Calculated properties

At the GGA-PBE level, hexagonal InGaO3 [#194] (+1.5% uniaxial strain along [0001]) shows a strain energy of 1.543 meV per atom and a longitudinal stress in uniaxial tension (+) or compression (−) of 2.736 GPa.
At the PET-OMat-S (machine-learned potential) level, sodium iron oxide (Na4FeO3) [#9] (+1% uniaxial strain along [001]) shows a strain energy of 0.290 meV per atom and a longitudinal stress in uniaxial tension (+) or compression (−) of 0.595 GPa.
At the rigid-ion Morse (force field) level, Al2SiO5 [Pnnm] (-2.25% biaxial strain in the (001) plane, other dimensions held) shows a strain energy of 11.64 meV per atom and a mean in-plane stress σ_∥ (positive = tensile) of -8.342 GPa.
According to GGA-PBE, indium gallium aluminum nitride (In2GaAl3N6) [#8] (-0.75% biaxial strain in the (001) plane) has a strain energy of 1.369 meV per atom and a mean in-plane stress σ_∥ (positive = tensile) of -2.268 GPa.
According to PET-OMat-S (machine-learned potential), hafnium molybdenum nitride (HfMoN2) [#164] (-3% biaxial strain in the (0001) plane) has a strain energy of 21.87 meV per atom and a mean in-plane stress σ_∥ (positive = tensile) of -11.55 GPa.
At the AM05 level, InGa3PAs3 [Pm] (-2.25% uniaxial strain along [010], other dimensions held) shows a strain energy of 4.781 meV per atom and a longitudinal stress in uniaxial tension (+) or compression (−) of -2.910 GPa.
According to PET-OMAD-S (machine-learned potential), tantalum aluminum carbide (Ta3AlC2) [#194] (+1% biaxial strain in the (0001) plane) has a strain energy of 2.541 meV per atom and a mean in-plane stress σ_∥ (positive = tensile) of 3.009 GPa.
According to PET-OMat-S+D3(BJ) (machine-learned potential), Ge1 N8 Si2 Sn3 [#6] (+1.5% biaxial strain in the (010) plane) has a strain energy of 5.835 meV per atom and a mean in-plane stress σ_∥ (positive = tensile) of 4.508 GPa.
According to SevenNet-0 (machine-learned potential), lithium hexafluoroaurate [#148] (+1.6% biaxial strain in the (0001) plane, other dimensions held) has a strain energy of 0.726 meV per atom and a mean in-plane stress σ_∥ (positive = tensile) of 0.429 GPa.
According to rev-vdW-DF2, h-boron nitride [#194] (+0.8% uniaxial strain along [11-20]) has a strain energy of 1.427 meV per atom and a longitudinal stress in uniaxial tension (+) or compression (−) of 6.590 GPa.
At the LDA level, cadmium zinc tin oxide (CdZnSnO4) [#74] (-4.5% uniaxial strain along [100], other dimensions held) shows a strain energy of 15.91 meV per atom and a longitudinal stress in uniaxial tension (+) or compression (−) of -9.429 GPa.
At the MACE-MPA-0 (machine-learned potential) level, intermetallic GdFe4Al8 [#139] (-2.4% biaxial strain in the (001) plane, other dimensions held) shows a strain energy of 15.74 meV per atom and a mean in-plane stress σ_∥ (positive = tensile) of -7.617 GPa.